DFT results

We ran PBEsol on ordered Ga0.5Al0.5N (P3m1, no. 156) (+1.5% biaxial strain in the (0001) plane) and found that its unit cell dimension a is 3.193 Å, its lattice parameter c is 5.056 Å, its volumetric mass density is 4.638 g/cm³, its average nearest-neighbor distance is 1.920 Å, its distance from gallium to the closest atom in its first coordination shell is 1.950 Å and its longest Ga–X distance (X = first-shell neighbor) is 1.965 Å.

In experiments on unstrained SiO2 (high quartz, P6222), a = 4.999, c = 5.457 Å (high-temperature form). In experiments on unstrained SiO2 (β-quartz, P6222), the density is 2.53 g/cm³ (high-temperature phase). We ran PBEsol on beta-quartz silicon(IV) oxide (-0.5% biaxial strain in the (0001) plane) and found that its unit cell dimension a is 5.061 Å, its lattice parameter c is 5.600 Å, its volumetric mass density is 2.410 g/cm³, its average nearest-neighbor distance is 1.616 Å, its distance from oxygen to the closest atom in its first coordination shell is 1.616 Å and its longest O–X distance (X = first-shell neighbor) is 1.616 Å.

We ran LDA on BaSrTi2O6 (P4/mmm) (at 12 GPa) and found that its unit cell dimension a is 3.838 Å, its lattice parameter c is 7.669 Å, its volumetric mass density is 6.123 g/cm³, its average nearest-neighbor distance is 2.066 Å and its average distance from the Ti site to its 6 nearest neighbors is 1.919 Å.

When Pr2CuS4 (I4/mmm, no. 139) is calculated with PBEsol, the unit cell dimension a is 4.347 Å, the lattice parameter c is 14.92 Å, the volumetric mass density is 5.579 g/cm³ and the average nearest-neighbor distance is 2.489 Å.

When NaFeHfO4 (Pmc2_1, no. 26) is calculated with PBE+U, the unit cell dimension a is 3.128 Å, the cell parameter along the b axis is 11.09 Å and the lattice parameter c is 9.462 Å.

When Li3MnB2O6 (P21/c) is calculated with PBE+U, the unit cell dimension a is 4.687 Å, the cell parameter along the b axis is 5.800 Å, the lattice parameter c is 9.501 Å and the β (conventional cell) is 118.4 degrees.

When Zr2FeSe2S2 (Cm) (+1% biaxial strain in the (001) plane) is calculated with PBE, the unit cell dimension a is 14.09 Å, the cell parameter along the b axis is 3.762 Å, the lattice parameter c is 6.457 Å, the volumetric mass density is 5.027 g/cm³, the average nearest-neighbor distance is 2.420 Å and the distance from iron to the closest atom in its first coordination shell is 2.236 Å.

When Gd4Rh7Sb6 (Im-3m, no. 229) is calculated with PBE+U, the unit cell dimension a is 8.836 Å.

We ran PBE+D3(BJ) on ordered GaTe0.25Se0.75 (P3m1, no. 156) (+0.75% uniaxial strain along [1-100]) and found that its unit cell dimension a is 3.880 Å, its lattice parameter c is 16.01 Å, its volumetric mass density is 5.143 g/cm³, its average nearest-neighbor distance is 2.493 Å, its distance from selenium to the closest atom in its first coordination shell is 2.506 Å and its longest Se–X distance (X = first-shell neighbor) is 2.515 Å.

When PbSnHf2O6 (P4/mmm, no. 123) (at 3 GPa) is calculated with PBEsol, the unit cell dimension a is 4.079 Å, the lattice parameter c is 8.158 Å, the volumetric mass density is 9.529 g/cm³, the average nearest-neighbor distance is 2.207 Å, the distance from tin to the closest atom in its first coordination shell is 2.877 Å and the longest Sn–X distance (X = first-shell neighbor) is 2.884 Å.

When Ti2MoFe (P2/m, no. 10) is calculated with PBE, the unit cell dimension a is 2.766 Å, the cell parameter along the b axis is 4.136 Å, the lattice parameter c is 5.141 Å, the volumetric mass density is 7.058 g/cm³, the average nearest-neighbor distance is 2.567 Å and the β (conventional cell) is 98.02 degrees.

We ran PBE+U on Ba2GdRu4Ge16 (I4/mmm, no. 139) and found that its unit cell dimension a is 6.547 Å and its lattice parameter c is 22.57 Å.

Experimentally, ReB2 (P63/mmc) has a = 2.9, c = 7.478 Å (hexagonal, powder) and a density of 12.669 g/cm³ (X-ray). When hexagonal rhenium diboride is calculated with r2SCAN, the unit cell dimension a is 2.907 Å, the lattice parameter c is 7.471 Å, the volumetric mass density is 12.62 g/cm³ and the average nearest-neighbor distance is 1.959 Å.

We ran PBEsol on ordered CuMnAs0.5Sb0.5 (P4mm, no. 99) (remark: not the ground state) and found that its unit cell dimension a is 3.797 Å, its lattice parameter c is 6.320 Å, its volumetric mass density is 7.904 g/cm³ and its average nearest-neighbor distance is 2.543 Å.

Experimentally, Cu2GeS3 (Cc) has a = 5.3 Å (on the paper's own axes) and a density of 4.36 g/cm³. When monoclinic copper germanium sulphide is calculated with PBEsol, the unit cell dimension a is 6.373 Å, the cell parameter along the b axis is 11.11 Å, the lattice parameter c is 6.406 Å, the volumetric mass density is 4.590 g/cm³, the average nearest-neighbor distance is 2.237 Å and the β (conventional cell) is 109.2 degrees.

We ran PBEsol on Cs2RbI3 (I4/mmm, no. 139) (+1.5% uniaxial strain along [001]) and found that its unit cell dimension a is 5.331 Å, its lattice parameter c is 22.92 Å, its volumetric mass density is 3.732 g/cm³, its average nearest-neighbor distance is 3.753 Å, its distance from rubidium to the closest atom in its first coordination shell is 3.736 Å and its longest Rb–X distance (X = first-shell neighbor) is 3.769 Å.

In experiments on ZnS (R3m), a = 3.82, c = 46.8 Å (15R, hexagonal axes). In experiments on ZnS (phase not stated), the density is 4.09 g/cm³ (300 K). We ran PBEsol on 15R-zinc(II) sulfide and found that its unit cell dimension a is 3.785 Å, its lattice parameter c is 46.45 Å, its volumetric mass density is 4.210 g/cm³, its average nearest-neighbor distance is 2.319 Å, its distance from sulfur to the closest atom in its first coordination shell is 2.318 Å and its longest S–X distance (X = first-shell neighbor) is 2.324 Å.

When ordered Sb0.5PAs0.5Ga (Imm2, no. 44) (-1% biaxial strain in the (100) plane) is calculated with PBE, the unit cell dimension a is 3.937 Å, the cell parameter along the b axis is 13.97 Å, the lattice parameter c is 5.117 Å, the volumetric mass density is 4.698 g/cm³, the average nearest-neighbor distance is 2.455 Å and the distance from phosphorus to the closest atom in its first coordination shell is 2.348 Å.

We ran PBEsol on a sheet of CuAlTe2 and found that its unit cell dimension a is 4.044 Å, its average nearest-neighbor distance is 2.651 Å, its distance between the outermost atomic planes is 3.428 Å, its distance from aluminum to the closest atom in its first coordination shell is 2.651 Å and its longest Al–X distance (X = first-shell neighbor) is 2.860 Å.

When ordered CsGeCl1.5Br1.5 (Cm, no. 8) (at 2 GPa) is calculated with PBEsol, the unit cell dimension a is 7.436 Å, the cell parameter along the b axis is 7.427 Å, the lattice parameter c is 10.54 Å, the volumetric mass density is 4.321 g/cm³, the average nearest-neighbor distance is 2.744 Å and the distance from bromine to the closest atom in its first coordination shell is 2.602 Å.

We ran PBEsol on ordered W0.5Mo0.5O3 (P2_1, no. 4) and found that its unit cell dimension a is 3.901 Å, its cell parameter along the b axis is 7.583 Å, its lattice parameter c is 7.398 Å, its volumetric mass density is 5.702 g/cm³, its average nearest-neighbor distance is 1.777 Å and its β (conventional cell) is 90.04 degrees.

When Mg2NiCd2Zn (F222, no. 22) (-1% uniaxial strain along [100]) is calculated with r2SCAN, the unit cell dimension a is 5.296 Å, the cell parameter along the b axis is 8.705 Å, the lattice parameter c is 18.45 Å, the volumetric mass density is 6.208 g/cm³, the average nearest-neighbor distance is 2.641 Å and the distance from cadmium to the closest atom in its first coordination shell is 2.693 Å.

When BaPbHf2O6 (P4/mmm, no. 123) (at 7.5 GPa) is calculated with PBEsol, the unit cell dimension a is 4.084 Å, the lattice parameter c is 8.165 Å, the volumetric mass density is 9.723 g/cm³, the average nearest-neighbor distance is 2.207 Å, the distance from lead to the closest atom in its first coordination shell is 2.884 Å and the longest Pb–X distance (X = first-shell neighbor) is 2.888 Å.

We ran LDA on ordered Ge0.9Si0.1 (R3m, no. 160) (+2.4% biaxial strain in the (0001) plane) and found that its unit cell dimension a is 4.056 Å, its lattice parameter c is 47.98 Å, its volumetric mass density is 4.969 g/cm³, its average nearest-neighbor distance is 2.430 Å, its distance from germanium to the closest atom in its first coordination shell is 2.388 Å and its longest Ge–X distance (X = first-shell neighbor) is 2.469 Å.

We ran PBEsol on Ag4CuAl5 (P-6m2) and found that its unit cell dimension a is 2.898 Å, its lattice parameter c is 21.51 Å, its volumetric mass density is 6.688 g/cm³, its average nearest-neighbor distance is 2.703 Å, its distance from silver to the closest atom in its first coordination shell is 2.766 Å and its longest Ag–X distance (X = first-shell neighbor) is 2.898 Å.

When AgCoMnF6 (P321, no. 150) is calculated with PBE+U, the unit cell dimension a is 9.319 Å and the lattice parameter c is 4.737 Å.

As measured, Ti3Sn (DO19, P63/mmc) at ambient pressure has a = 5.93, c = 4.77 Å. As measured, Ti3Sn (P63/mmc) at ambient pressure has a density of 6 g/cm³. When hexagonal Ti3Sn (at 9 GPa) is calculated with PBEsol, the unit cell dimension a is 5.711 Å, the lattice parameter c is 4.607 Å, the volumetric mass density is 6.694 g/cm³, the average nearest-neighbor distance is 2.821 Å, the distance from tin to the closest atom in its first coordination shell is 2.847 Å and the longest Sn–X distance (X = first-shell neighbor) is 2.856 Å.

We ran PBEsol on CSiO4 (P6_3, no. 173) and found that its unit cell dimension a is 4.502 Å, its lattice parameter c is 7.934 Å, its volumetric mass density is 2.482 g/cm³ and its average nearest-neighbor distance is 1.414 Å.

When Ti6CN5 (P2/m, no. 10) (+0.8% biaxial strain in the (001) plane) is calculated with PBEsol, the unit cell dimension a is 5.215 Å, the cell parameter along the b axis is 3.006 Å, the lattice parameter c is 7.274 Å, the volumetric mass density is 5.378 g/cm³, the average nearest-neighbor distance is 2.110 Å and the distance from nitrogen to the closest atom in its first coordination shell is 2.106 Å.

We ran PBE on Sc5InN6 (C2/m, no. 12) (-1.6% biaxial strain in the (001) plane) and found that its unit cell dimension a is 16.41 Å, its cell parameter along the b axis is 3.173 Å, its lattice parameter c is 5.613 Å, its volumetric mass density is 5.081 g/cm³, its average nearest-neighbor distance is 2.222 Å and its distance from nitrogen to the closest atom in its first coordination shell is 2.200 Å.

In experiments on Hf2Cd (I4/mmm), a = 3.27, c = 11.88 Å (MoSi2 type). When Hf2Cd (I4/mmm, no. 139) is calculated with PBE, the unit cell dimension a is 3.078 Å, the lattice parameter c is 13.91 Å, the volumetric mass density is 11.83 g/cm³ and the average nearest-neighbor distance is 3.063 Å.

When MgCd3Zn3Se7 (R3m, no. 160) is calculated with PBEsol, the unit cell dimension a is 4.142 Å, the lattice parameter c is 71.68 Å, the volumetric mass density is 5.194 g/cm³, the average nearest-neighbor distance is 2.503 Å, the distance from cadmium to the closest atom in its first coordination shell is 2.599 Å and the longest Cd–X distance (X = first-shell neighbor) is 2.627 Å.